r2SCAN+rVV10 with HSE06 band edges gives a film of cubic Cu(111) on trigonal MgO₂H₂(0001) (remark: this method failed a lab check: a barrier's change between two metals on one substrate) an n-type SBH of 4.67 eV and a p-type SBH of 1.87 eV. the RPA on formation and cohesion (on r2SCAN's orbitals) predicts that InMoZr₂ (P4/mmm) (remark: from hcp Zr and fcc In) has a RPA formation energy of -0.25 eV/atom. DFT (r2SCAN) gives Sr₃Ru deposited on HfO₂ (remark: a learned potential made the glass; this method failed a lab check: effective work function on HfO₂) an eWF of 3.21 eV. r2SCAN+rVV10 gives a film of hexagonal Ti₃Al(0001) on trigonal CaCd₂P₂(0001) (remark: this method failed a lab check: work of separation) a W_sep of 2.05 J m-2. r2SCAN+rVV10 with HSE06 band edges predicts that a monoclinic BaTi₂O₅(10-1)/orthorhombic BaMgF₄(010) stack has a valence-band offset (BaTi₂O₅ minus BaMgF₄) of 3.06 eV and a conduction-band offset (BaTi₂O₅ minus BaMgF₄) of -2.84 eV. r2SCAN+rVV10 predicts that a film of Ag(001) on corundum-structured Al₂O₃(0001) (remark: this method failed a lab check: a work of adhesion's change between two substrates) has a W_sep of 0.960 J m-2, a work of adhesion (lesser of the work of separation and twice the metal surface energy) of 0.964 J m-2 and a Young contact angle θ_Y of 105 deg. As measured, Ag on Al2O3 has a work of adhesion of 0.435 J/m² (polycrystal, sintered at 700 C in H2). r2SCAN+rVV10 gives Pnma NiGe(001) on R-3 MnTiO3(01-12) (remark: this method failed a lab check: work of separation) a W_sep of 1.12 J m-2. r2SCAN+rVV10 predicts that P-3m1 SrZn2P2(10-11) on P42/mnm MnF2(100) has a W_sep of 0.629 J m-2, a minimum interfacial distance of 2.16 Å and an interface dipole potential step ΔV of -0.901 eV. r2SCAN+rVV10 gives a film of cubic SmRh(111) on hexagonal Ru(0001) a W_sep of 3.70 J m-2, a minimum interfacial distance of 2.69 Å and a work function of SmRh minus that of Ru of -1.50 eV. r2SCAN+rVV10 predicts that a film of cubic GaAs(110) on rhombohedral KLuS₂(10-14) has a W_sep of 0.523 J m-2, a minimum interfacial distance of 2.42 Å and an interface dipole potential step ΔV of 1.28 eV. r2SCAN+rVV10 gives a film of tetragonal Ba₄Sb₂O(001) on hexagonal ZnO(10-10) a W_sep of 1.54 J m-2, a minimum interfacial distance of 2.44 Å and an interface dipole potential step ΔV of -1.31 eV. r2SCAN+rVV10 gives a film of cubic RbCl(110) on tetragonal CuGaS₂(101), lattice match 2 a W_sep of 0.479 J m-2, a minimum interfacial distance of 2.32 Å and an interface dipole potential step ΔV of -2.08 eV. HSE06 + SOC predicts that the In₀.₆₂₅Al₀.₀₆₂₅Ga₀.₃₁₂₅As₀.₆₂₅P₀.₃₇₅/InAsP (62.5% P) heterojunction on InP(110) has a conduction-band offset (InAs₀.₃₇₅P₀.₆₂₅ minus In₀.₆₂₅Al₀.₀₆₂₅Ga₀.₃₁₂₅As₀.₆₂₅P₀.₃₇₅) of 0.0397 eV, a valence-band offset (In₀.₆₂₅Al₀.₀₆₂₅Ga₀.₃₁₂₅As₀.₆₂₅P₀.₃₇₅ minus InAs₀.₃₇₅P₀.₆₂₅) of 0.00860 eV, a calculated bandgap of In₀.₆₂₅Al₀.₀₆₂₅Ga₀.₃₁₂₅As₀.₆₂₅P₀.₃₇₅ of 0.929 eV and a calculated bandgap of InAs₀.₃₇₅P₀.₆₂₅ of 0.977 eV. r2SCAN+rVV10 gives a film of orthorhombic PdF₄(100) on hexagonal MoTe₂(0001) a W_sep of 0.928 J m-2, a minimum interfacial distance of 2.49 Å and an interface dipole potential step ΔV of 5.43 eV. r2SCAN+rVV10 with HSE06 band edges gives an orthorhombic ZrO₂(110)/rhombohedral AlF₃(01-12) stack a valence-band offset (ZrO₂ minus AlF₃) of 2.98 eV and a conduction-band offset (ZrO₂ minus AlF₃) of -2.26 eV. r2SCAN with HSE06 band edges predicts that InP(110) with a PdIn overlayer (remark: this method failed a lab check: a barrier's change between two contacts on one III–V crystal; this method failed a lab check: a barrier's change between two nitrides or other such compounds on Si or Ge) has an n-type SBH of 0.419 eV and a p-type SBH of 0.917 eV. r2SCAN+rVV10 gives a film of orthorhombic Ta₅B₆(010) on cubic BN(100) a minimum interfacial distance of 1.48 Å. r2SCAN+rVV10 with HSE06 band edges predicts that a trigonal Te(10-10)/hexagonal Li₃As(10-11) stack has a valence-band offset (Te minus Li₃As) of 0.368 eV and a conduction-band offset (Te minus Li₃As) of -0.302 eV. r2SCAN+rVV10 predicts that a film of cubic Ag(100) on tetragonal RuO₂(100), lattice match 3 has a W_sep of 1.19 J m-2, a minimum interfacial distance of 2.17 Å and a work function of Ag minus that of RuO₂ of -1.43 eV. r2SCAN+rVV10 gives a film of cubic Pb(111) on InSe(0001) (P6₃/mmc) a minimum interfacial distance of 3.41 Å and an interface dipole potential step ΔV of -0.513 eV. DFT (r2SCAN) gives CuScS2 (P3m1) a calculated density of 3.96 g/cc, a formation energy with respect to competing phases of -30 meV atom⁻¹ and an atomization energy per atom of 4.95 eV/atom. an optimally tuned hybrid (PBE-based) predicts that pyrochlore Ca₂Nb₂O₇ has a tuned short-range Hartree–Fock exchange fraction of 31.5 % and a Wannier spread Ω of the orbital used for tuning of 1.16 Å². r2SCAN+rVV10 predicts that a film of cubic AlP(110) on rhombohedral MoS₂(0001) has a W_sep of 0.250 J m-2, a minimum interfacial distance of 3.31 Å and an interface dipole potential step ΔV of -0.0678 eV. r2SCAN+rVV10 gives Pt(111) on Nb2O5(100) (B-type pentoxide structure) a vertical distance across the interface of 2.04 Å.